Computed values

## O vacancy plus added NH near the interface between amorphous HfO₂ and the amorphous In₂O₃ beneath it, in the amorphous HfO₂, 5.4 Å away from interface 1
r²SCAN results
remark: one site in one model; not checked against measurements
binding energy (positive if bound) relative to a free NH radical, charge +1 before and after: 4.82 eV
binding energy (positive if bound) relative to a free NH radical, charge 0 before and after: 6.77 eV

## oxygen vacancy after NH addition in the near-interface region of an all-amorphous SiO₂-on-InGaZnO₄ stack (model #2), in the amorphous InGaZnO₄, 2.3 Å away from interface 1
r²SCAN results
remark: one site in one model; the defect moves or rebonds away from this site; an unsure charge correction; a lower structure may be missing; the passivant doesn't stay bonded at the defect; includes a wider rearrangement of the stack; not checked against measurements
binding energy (positive if bound) relative to a free NH radical, charge +2 before and after: 1.87 eV
energy released on binding a free NH radical with the Fermi level at the top of the amorphous InGaZnO₄ valence band: 2.61 eV